compound, space group, case, theory, remark, result
Ga₆Ta₅, "Cmmm, orthorhombic", at 20 GPa, N12, -, cell volume per atom 14.5 Å³ per atom
TaZr₅, "P-62m, hexagonal", -, PBEsol, -, cell volume per atom 21.6 Å³ per atom
Zn₆SSe₂Te₃, "Pmm2, orthorhombic", -, r2SCANh, -, computed bandgap energy 2.07 eV
β-mercury sulfide, "F-43m, cubic", -, LDA, doubtful: it includes the strain energy of another functional's geometry, structural energy difference relative to the P3221 form -12.63 meV/atom